Calculated properties

centrosymmetric orthorhombic HfO2 (Pbcn), clamped to the polar phase's (001) plane at +2% biaxial strain, in its own lowest orientation
functional: r2SCAN+rVV10
remark: not checked against measurements
energy difference from the polar Pca2_1 film, E − E_film(Pca2_1): 121.8 meV per formula unit